We ran r2SCAN+rVV10 on r2SCAN geometries on (111) cleavage through a layer of substitutional Ag on Cu sites in copper (Cu) (Fm-3m, cubic) (silver sheet concentration 18.09/nm², equivalent to 1 in each primitive planar cell, neutral supercell, split at an interlayer distance of 2.06 Å) (remark: not checked against measurements) and found that its change in the rigid work of separation per Ag atom (from the pure crystal's) is -0.35 eV, its peak traction (in rigid separation, estimated at r2SCAN's peak opening) is 16.5 GPa and its relative change in the peak traction (from the pure crystal's, estimated at r2SCAN's peak opening) is -31.4 %.